First-principles data

Calculations on CdMgO2 (R3m) with WC (remark: doubtful) yield a harmonic mean of the directional hole effective masses of 0.588 m_e.
Calculations on Al2MgBa2As4 (C2/m) with r2SCAN yield a harmonic mean of the directional hole effective masses of 0.500 m_e, a Hill shear modulus of 27.92 GPa, an isotropic Young's modulus in the Voigt–Reuss–Hill (VRH) scheme of 70.37 GPa, an isotropic Poisson ratio (VRH) of 0.260 and a speed of sound (longitudinal, polycrystalline) of 4.290 km s⁻¹.